First-principles data

fcc gold, migration of the Au interstitial, path: the easiest
functional: r2SCAN on a learned potential's paths
migration barrier: 0.13 eV